Crystal  Method  Remark  Result
HCO_ads → CH_ads + O_ads on silicon-terminated tetragonal WSi₂(112)  harmonic transition-state theory on optB88-vdW//rev-vdW-DF2  the same calculation in rev-vdW-DF2 missed its lab check on barriers  log10 of the forward rate constant in s⁻¹ at 200 °C 5.1; log10 of the forward rate constant in s⁻¹ at 300 °C 6.6; log10 of the forward rate constant in s⁻¹ at 400 °C 7.6
reaction Co(cyclo[CCHCHCHCH])(Cp)* → Co(Cp)* + cyclo[CCHCHCHCH]* on Al/Co-terminated CoAl(110)  harmonic transition-state theory on optB88-vdW//rev-vdW-DF2  the same calculation in rev-vdW-DF2 missed its lab check on barriers; the program warned about an electronic state  log10 of the forward rate constant in s⁻¹ at 200 °C 4.7; log10 of the forward rate constant in s⁻¹ at 300 °C 6.3; log10 of the forward rate constant in s⁻¹ at 400 °C 7.3; log10 of the reverse rate coefficient in s⁻¹ per surface site at 300 °C, for unit coverages of the reacting species 8.8